Within r²SCAN+D3(BJ), a neutral As antisite on the Ga site (site 2 of 3) in triclinic Ga₃In₄As₇ in P1 (28-atom cell, chemical potentials of the pure elements) (remark: doubtful: it includes the strain energy of another functional's geometry) is found to have a defect formation enthalpy ΔHf of 2.16 eV.